Calculated properties

compound  theory  remark  result
Pnnm Zr2Se(010) on Fm-3m Al(111), fit 2  r²SCAN+rVV10  -  ideal work of separation 2.26 J/m2; minimum distance across the interface d_min 2.63 Å; Φ(Zr₂Se) − Φ(Al) -0.465 eV
Cu₂ZnSiS₄ (010) on a LiI (111) substrate  r²SCAN+rVV10  -  ideal work of separation 0.342 J/m2; minimum distance across the interface d_min 2.48 Å; interface dipole potential 0.425 eV
Ta₂Se₃ (101̄) on an orthorhombic perovskite BaTiO₃ (010) substrate  r²SCAN+rVV10  this method failed a lab check: work of separation  ideal work of separation 0.669 J/m2
Au (111) on a Cu₃TaS₄ (110) substrate  r²SCAN+rVV10  this method failed a lab check: work of separation  ideal work of separation 0.923 J/m2
K₂PtS₂ (011) on a Te (101̄0) substrate, fit 2  r²SCAN+rVV10  -  ideal work of separation 0.351 J/m2; minimum distance across the interface d_min 3.35 Å; interface dipole potential -1.18 eV
BeSe (100) on a CaO (100) substrate  r²SCAN+rVV10  -  ideal work of separation 1.32 J/m2; minimum distance across the interface d_min 1.54 Å; interface dipole potential 3.20 eV
Ti₂AlN (0001) on a TiN (100) substrate, fit 2  r²SCAN+rVV10  -  ideal work of separation 3.08 J/m2; minimum distance across the interface d_min 2.10 Å; Φ(Ti₂AlN) − Φ(TiN) 2.06 eV
ZrRh₃ (100) on a body-centered cubic W (100) substrate, fit 3  r²SCAN+rVV10  -  ideal work of separation 5.92 J/m2; minimum distance across the interface d_min 2.42 Å; Φ(ZrRh₃) − Φ(W) 0.288 eV
BaO (100) on a KI (110) substrate, fit 2  r²SCAN+rVV10  -  ideal work of separation 0.289 J/m2; minimum distance across the interface d_min 2.88 Å; interface dipole potential -0.500 eV
PbF₂ (111) on an Ag₅SbS₄ (110) substrate  r²SCAN+rVV10  -  ideal work of separation 0.422 J/m2; minimum distance across the interface d_min 2.33 Å; interface dipole potential -0.697 eV
TiN (100) on a MnAl (001) substrate  r²SCAN+rVV10  -  ideal work of separation 1.99 J/m2; minimum distance across the interface d_min 1.97 Å; Φ(TiN) − Φ(MnAl) -0.918 eV
Ti₃AlN (100) on a Cu (100) substrate, fit 3  r²SCAN+rVV10  -  ideal work of separation 3.24 J/m2; minimum distance across the interface d_min 2.41 Å; Φ(Ti₃AlN) − Φ(Cu) -0.366 eV
P42/mnm IrO2(100) on Pnma Zr3N4(100)  r²SCAN+rVV10  this method failed a lab check: work of separation  ideal work of separation 2.97 J/m2
P6/mmm YGa2(0001) on P-62m Yb3Si5(10-10), fit 2  r²SCAN+rVV10  -  ideal work of separation 3.01 J/m2; minimum distance across the interface d_min 2.99 Å
I4/mmm Ba2HfS4(001) on Fm-3m CaO(100)  r²SCAN+rVV10  -  ideal work of separation 0.487 J/m2; minimum distance across the interface d_min 2.91 Å; interface dipole potential 0.573 eV
C2/m NiPS3(001) on P63/mmc WSe2(0001)  r²SCAN+rVV10  -  ideal work of separation 0.329 J/m2; minimum distance across the interface d_min 3.69 Å; interface dipole potential -0.0948 eV
TiPtSn (110) on a CuGaSe₂ (110) substrate  r²SCAN+rVV10  -  ideal work of separation 1.63 J/m2; minimum distance across the interface d_min 2.54 Å; interface dipole potential -0.475 eV
WSe₂ (0001) on a GaSb (110) substrate, fit 3  r²SCAN+rVV10  -  ideal work of separation 0.224 J/m2; minimum distance across the interface d_min 3.50 Å; interface dipole potential 0.0498 eV
Ti (101̄0) on a Mg (101̄1) substrate  r²SCAN+rVV10  -  ideal work of separation 2.56 J/m2; minimum distance across the interface d_min 2.84 Å; Φ(Ti) − Φ(Mg) 0.210 eV
P21/m ZrSe3(001) on P3121 GeO2(10-10)  r²SCAN+rVV10  -  ideal work of separation 0.231 J/m2
LaCu₂ (101̄0) on a tetragonal BaTiO₃ (210) substrate, fit 2  r²SCAN+rVV10  this method failed a lab check: work of separation  ideal work of separation 1.98 J/m2
NiS (022̄1) on a Cu₁₅Si₄ (110) substrate  r²SCAN+rVV10  -  ideal work of separation 2.17 J/m2; minimum distance across the interface d_min 2.20 Å; Φ(NiS) − Φ(Cu₁₅Si₄) 0.968 eV
In (110) on a RuO₂ (100) substrate, fit 2  r²SCAN+rVV10  -  ideal work of separation 1.62 J/m2; minimum distance across the interface d_min 2.05 Å; Φ(In) − Φ(RuO₂) -1.71 eV
Cu₃Sn (001) on a TiSi (001) substrate  r²SCAN+rVV10  -  ideal work of separation 2.29 J/m2; minimum distance across the interface d_min 2.20 Å; Φ(Cu₃Sn) − Φ(TiSi) 0.558 eV
Im-3m Ra(111) on P63/mmc Ru(0001)  r²SCAN+rVV10  -  ideal work of separation 2.04 J/m2; minimum distance across the interface d_min 2.92 Å; Φ(Ra) − Φ(Ru) -2.87 eV
NbIr (110) on a HfN (100) substrate  r²SCAN+rVV10  -  ideal work of separation 3.37 J/m2; minimum distance across the interface d_min 2.19 Å; Φ(NbIr) − Φ(HfN) 2.54 eV
Hf (0001) on a KLaS₂ (101̄4) substrate, fit 4  r²SCAN+rVV10  this method failed a lab check: work of separation  ideal work of separation 1.25 J/m2
TbZn (110) on a CuInS₂ (101) substrate  r²SCAN+rVV10  this method failed a lab check: work of separation  ideal work of separation 2.06 J/m2
Pna21 ZnGeN2(100) on P-3m1 Hf2N2S(0001)  r²SCAN+rVV10  -  ideal work of separation 1.79 J/m2; minimum distance across the interface d_min 1.93 Å; interface dipole potential -0.0280 eV
Cr (110)–Ti-ended 211 MAX-type Ti₂SnC (0001) interface  r²SCAN+rVV10  -  ideal work of separation 4.67 J/m2; adhesion work (no more than twice the surface energy of the metal) 4.67 J/m2; contact angle θ 60.7 degrees; equilibrium interface separation deq 2.40 Å
P63/mmc MgMoN2(10-12) on Fm-3m MgO(100)  r²SCAN+rVV10  -  ideal work of separation 1.21 J/m2; minimum distance across the interface d_min 2.14 Å; interface dipole potential 1.69 eV
Nd₂O₂Te (103) on an AlAs (110) substrate  r²SCAN+rVV10  -  ideal work of separation 0.827 J/m2; minimum distance across the interface d_min 1.80 Å; interface dipole potential -1.17 eV